First-principles data

Ta (space group Im-3m), in shear on (112) along [11-1], other stresses relaxed; r2SCAN; length of the most stretched Ta–Ta bond at 45.5% shear strain: 3.750 angstrom